formula  symmetry  system  theory  remark  result
Ni2AuIn  P4/mmm  neutral Ni vacancy, cell size N_atoms = 32  WC  doubtful: the average over energy may be far from the value at the Fermi level itself, and can even change the other way  density of states within about 0.4 eV of the Fermi level 0.606 states/eV per atom
Zr2Ni4AlSb  C2/m  -  optPBE-vdW  -  density of states within about 0.4 eV of the Fermi level 0.576 states/eV per atom
Zr2AuAl2  C2/m  Cd-for-Au substitution, site fraction 1/6  HSE06 hybrid DFT  -  density of states within about 0.4 eV of the Fermi level 0.414 states/eV per atom
Mg2Sc6C  Fm-3m  -  rev-vdW-DF2  -  density of states within about 0.4 eV of the Fermi level 1.188 states/eV per atom
Sc4PAsBi2  Imma  -  r2SCAN meta-GGA  -  density of states within about 0.4 eV of the Fermi level 0.201 states/eV per atom
L21 NbRu2Al  -  Cr-for-Al substitution, site fraction 1/8  BEEF-vdW  -  density of states within about 0.4 eV of the Fermi level 0.248 states/eV per atom; spin polarisation near the Fermi level 41.81 %; net spin moment of the cell 2.547 μB; largest spin moment on one atom 2.436 μB
TaW3SSe7  P3m1  neutral antisite Ta on the W sublattice (site 1 of 3), cell size N_atoms = 36  r2SCAN+rVV10  -  density of states within about 0.4 eV of the Fermi level 0.280 states/eV per atom
Ti2ZnN MAX phase  -  -  HSE06 hybrid DFT  -  density of states within about 0.4 eV of the Fermi level 0.353 states/eV per atom